Simulation summary

According to LDA, Ge₂HfNi₂Si₂Zr₃ (#8) (biaxially strained by -3% in the (010) plane) (remark: doubtful: the average over energy may be far from the value at the Fermi level itself, and can even change the other way) has a density of states within about 0.2 eV of the Fermi energy of 0.511 states/eV per atom.
According to HSE06, CuGaMg₂Se₄ (#82) (at a pressure of 6 GPa) has a volume of 22 Å3/atom.
According to TM, Ni₅Ti (#12) (remark: doubtful: it includes the strain energy of another functional's geometry) has a ΔE relative to Cmmm of 13.40 meV per atom.
According to LDA (VWN), Ni2AuZn (P4/mmm) (at 2.5 GPa) has a net magnetic moment μ of 0.0 μ_B/atom.
According to r2SCAN-L, Ca₂Ga₃MgNi₄ (#115) has a density of states within about 0.2 eV of the Fermi energy of 0.653 states/eV per atom.
At the r2SCAN level, CdBe2HgTe4 (I-42m) shows a directionally averaged hole effective mass (harmonic mean) of 0.235 m_0.
At the QSGW level, BaBiHgNa (#216) (biaxially strained by +0.5% in the (111) plane) shows a calculated direct band gap of 1.302 eV.
At the LAK level, CaRu2BPb2 (P4/mmm) shows a calculated E_gap of 0.0 eV.
At the PET-MAD-S 1.6 (machine-learned potential) level, Cs₂I₆Se (#225) shows a volume of 44 Å3/atom.
According to MACE-MPA-0 (machine-learned potential), A15 Cr₃Ge (uniaxial [111] strain of -1%) has an E_strain of 1.153 meV per atom and a uniaxial normal stress (compression negative) of -3.046 GPa.
At the HSE06 level, Mg₃S₅SeZn₃ (#1) (uniaxial [100] strain of -1.2%) shows a lattice parameter a of 6.773 Å, a lattice parameter b of 6.877 Å, a c-axis lattice parameter of 7.522 Å, a density ρ of 3.240 g/cm^3, a mean nearest-neighbour distance of 2.380 Å and a shortest Mg–neighbor distance in the first coordination shell of 2.428 Å.
At the vdW-DF2 level, Ca₄O₈SiSn (#65) (remark: doubtful: it includes the strain energy of another functional's geometry) shows a formation energy of -2.8 eV atom⁻¹.
At the PBEsol level, MgPtRhSc (#216) shows a formation energy of -0.9 eV atom⁻¹.
At the PBEsol+DMFT level, Fe₂Mn₅Ni₇ (#123) shows a largest lasting magnetic moment of any d shell in the paramagnetic regime of 3.555 μ_B and a largest unscreened (instantaneous) d-shell local moment of 3.704 μ_B.
At the TPSS level, AlCo₃Rh₃Ta (#38) (shear strain of +1.5% between the [001] and [010] directions) shows a density of states within about 0.2 eV of the Fermi energy of 0.873 states/eV per atom.
At the r2SCAN level, BiInPd₄Sb₂ (#8) (Cm-ordered) shows a density ρ of 9.873 g/cm^3, a mean nearest-neighbour distance of 2.724 Å, a lattice parameter a of 8.200 Å, a lattice parameter b of 11.45 Å, a c-axis lattice parameter of 8.194 Å and an angle β between the conventional lattice vectors a and c of 119.7 deg.
At the CHGNet 0.3.0 (machine-learned potential) level, AgHfPd (#107) (uniaxial [110] strain of +0.5%) shows a volume of 18 Å3/atom.
According to r2SCAN+rVV10, Co₄Sc₂TiZr (#123) (biaxially strained by +1.2% in the (100) plane) (remark: doubtful) has a density of states within about 0.2 eV of the Fermi energy of 0.389 states/eV per atom, a spin polarization near EF of 58.69 %, a maximum site-projected spin moment of 1.287 μ_B, an E_strain of 3.339 meV per atom and a direction-averaged in-plane stress σip (positive for tension) of 2.946 GPa.
According to MACE-MPA-0 (machine-learned potential), BeCdSnO4 (P-421m) has a max. Γ phonon freq. (computed cell) of 880.1 cm⁻¹ and a relative energy E_rel (reference: I-4 ordering) of 141.1 meV per atom.
According to r2SCAN, MnFe2PtPd2 (C2/m) (on the lattice of MnFe2PtNi2) has a density of states within about 0.2 eV of the Fermi energy of 0.507 states/eV per atom, a spin polarization near EF of -45.69 % and a maximum site-projected spin moment of 3.786 μ_B.
At the PBEsol level, AgAuInNi (#156) shows a bulk elastic modulus of 125 GPa.
According to PBEsol, Co4Cu5Ni (P2/m) (+0.8% uniaxial strain along [100]) has a net magnetic moment μ of 0.7 μ_B/atom.
According to PET-OMat-S+D3(BJ) (machine-learned potential), Cl₆KNaSr₂ (#146) (uniaxial [11-20] strain of +1.5%) has a volume of 31 Å3/atom.
At the LDA (VWN) level, Pt8Al (I4/mmm) shows a density of states within about 0.2 eV of the Fermi energy of 0.918 states/eV per atom.